The (11-20) facet of intermetallic RhCoPt2 [No. 166] (thickness t = 6.7 Å) was studied in HSE06 (remark: doubtful: it includes the strain energy of another functional's geometry), where its surface formation energy equals 1.96 J/m2.